PBE run on D023 titanium trialuminide(100) slab, 5.8 Å slab finished: surface energy = 1.71 J/m2
PBE run on PdNiGeSi(010) slab (Pmc2_1), 17.8 Å slab (remark: doubtful: it includes the strain energy of another functional's geometry) finished: surface energy = 1.52 J/m2